DFT results

When bulk In2O3 (cubic, Ia-3) is measured, the band gap is 2.8 eV. According to GW (G₀W₀@r2SCAN), a (0001) slab of corundum-type In2O3 (4.9 Å slab) has a calculated lowest direct band-gap energy E_dir of 3.217 eV.
At the PET-MAD-S 1.6 (machine-learned potential) level, Zr3MoHf2Ta2C4N4 (#12) (remark: doubtful: the cell and its end members may not have kept one structure) shows a ΔH_mix relative to Zr2HfTaC2N2 (C2/m) and Mo2HfTaC2N2 (C2/m) of -16.89 meV/atom.
At the hybrid DFT (HSE06) level, Rb2Ti6O13 (#12) shows an a-axis length of 15.98 Å, a b-axis lattice constant of 3.800 Å and a c lattice constant of 9.100 Å.
According to DFT (r2SCAN), an antimony-for-tin substitution (Sb_{Sn}) (site 3 of 3) in Cu4Sn3Bi (#25) (8.33% Sb substitution) has an a-axis length of 4.197 Å, a b-axis lattice constant of 5.065 Å, a c lattice constant of 7.296 Å, a ⟨d⟩ from the doped site to its 6 NNs of 2.685 Å and a change in average atomic volume of 0.210 %.
According to optB88-vdW, Cd substituting for Zn in TiZnIn2 (P4/mmm) (1 in 8) (remark: doubtful: it includes the strain energy of another functional's geometry) has a substitutional energy of 0.24 eV.
At the DFT (r2SCAN) level, a nickel-for-gold substitution (Ni_{Au}) in LaAuAgGe2 (#119) (11.1% Ni substitution) shows an a-axis length of 4.391 Å, a c lattice constant of 10.71 Å, a ⟨d⟩ from the doped site to its 4 NNs of 2.438 Å and a change in average atomic volume of -0.937 %.
According to DFT (PBEsol), a (10-11) slab of hcp Al (#194) (19.6 Å slab) has a density of states within about 0.2 eV of the Fermi energy of 0.405 states/eV per atom.
According to r2SCAN+rVV10, a cobalt-for-aluminum substitution (Co_{Al}) in AlPS3Se (#1) (site fraction 1/6) has a net spin magnetic moment per cell of 4 Bohr magnetons and a largest local spin magnetic moment μ_spin of 2.446 Bohr magnetons.
At the r2SCAN+SOC level, Ca5ZnPb3 (#193) (remark: doubtful: it includes the strain energy of another functional's geometry) shows an enthalpy of formation of -0.62 eV atom⁻¹.
According to hybrid DFT (HSE06), a (1 1 0) slab of Sr4Mg3Ag (#123) (14.3 Å slab) has a calculated energy gap of 0.00 eV.
At the DFT (PBEsol) level, a neutral phosphorus vacancy (V_{P}) (site 2 of 4) in GaAlB2P4 (#6) (64 atoms per supercell) shows a net spin magnetic moment per cell of 1 Bohr magnetons and a largest local spin magnetic moment μ_spin of 0.093 Bohr magnetons.
When bulk BaAl2S4 (cubic, Pa-3) is measured, the band gap is 4.1 eV. According to DFT (PBEsol), a (1 0 0) slab of BaAl2S4 (#97) (11.5 Å slab) has a calculated energy gap of 3.47 eV.
According to BLYP, Ti2NbNi3Cu3Al3 (#44) has a density of states within about 0.4 eV of the Fermi energy of 0.395 states/eV per atom.
At the DFT (PBEsol) level, a (1 0 0) slab of Fe2Pt3 (#43) (9.2 Å slab) shows a work function φ of 5.38 eV.
Measurements on Al2O3 (phase not stated) find a mean surface energy of 0.905 J/m² (face). According to rigid-ion Morse (force field), the (001) surface of θ-Al2O3 (C2/m) (10.9 Å film) has a γ_surf of 2.45 J/m^2.
At the DFT (r2SCAN) level, GaAl3B2As6 (#156) shows a calculated max. energy gap near E_F of 0.454 eV and a calculated energy gap between occupied and unoccupied states of 0.454 eV.
According to DFT (PBEsol), Ag2Cu5Al5 (#156) has a bulk modulus B of 117 GPa.
According to DFT (r2SCAN), the (100) surface of Co3Si (Pmmn) (7.9 Å film) has a mean distance to the closest neighbouring atom of 2.399 Å, a separation of the film's two opposite outermost atomic planes of 6.236 Å and a smallest interatomic separation of 2.386 Å.
According to DFT (PBEsol), Fe3Ni8 (#12) has a polycrystalline longitudinal sound velocity of 6.345 km/s, a polycrystalline transverse sound velocity of 3.426 km/s and a Debye temperature from elastic constants of 518.0 K.
At the DFT (r2SCAN) level, a tungsten-for-tantalum substitution (W_{Ta}) in TaV2Si6 (#21) (site fraction 1/4) shows a density of states within about 0.4 eV of the Fermi energy of 0.385 states/eV per atom.
At the r2SCAN+D3(BJ) level, Ga8Te4SeS3 (Pm) shows an a-axis length of 6.648 Å, a b-axis lattice constant of 3.864 Å and a c lattice constant of 16.51 Å.
At the rev-vdW-DF2 level, neutral palladium on the indium site (Pd_{In}) in PdCu2In (#123) (32 atoms per supercell) shows a density of states within about 0.4 eV of the Fermi energy of 0.335 states/eV per atom.
At the DFT (r2SCAN) level, a (0001) slab of Cu3Sn (#194) (6.4 Å slab) shows a density of states within about 0.2 eV of the Fermi energy of 0.386 states/eV per atom.
At the DFT (PBEsol) level, a (110) film of NbO (about 10 Å thick, with tungsten in place of the outermost niobium) shows a work function φ of 4.20 eV.
According to hybrid DFT (HSE06), a ruthenium-for-indium substitution (Ru_{In}) (site 2 of 3) in In2AlP3 (#5) (site fraction 1/16) (remark: doubtful) has a calculated max. energy gap near E_F of 0.681 eV.
At the DFT (r2SCAN) level, MoW3ReS9Te (Cm) shows a density of states within about 0.4 eV of the Fermi energy of 0.290 states/eV per atom, an electron spin polarization in an energy window around E_F of 13.51 % and a largest local spin magnetic moment μ_spin of 0.587 Bohr magnetons.
According to r2SCAN+D3(BJ), neutral selenium on the sulfur site (Se_{S}) (site 5 of 7) in Nb2W2S7Se (#1) (24 atoms per supercell) has a density of states within about 0.4 eV of the Fermi energy of 0.448 states/eV per atom.
At the hybrid DFT (HSE06) level, a zinc-for-platinum substitution (Zn_{Pt}) in fluorite-type PtAl2 (#225) (site fraction 1/8) shows a substitutional energy of 2.83 eV.
According to WC, the (001) surface of Cs2HgF4 (I4/mmm) (14.2 Å film) has a calculated energy gap of 2.53 eV.
According to optPBE-vdW, a (11-20) slab of BaCaZn2Sn2 (#164) (7.0 Å slab) has a density of states within about 0.2 eV of the Fermi energy of 0.477 states/eV per atom.
At the DFT (r2SCAN) level, a (1 0 0) slab of Ir3CuZn4 (#139) (8.4 Å slab) shows a γ_surf of 1.76 J/m^2.
At the DFT-LDA level, a (11-20) slab of La2Cu2GeSn (#187) (8.8 Å slab) shows a calculated energy gap of 0.00 eV.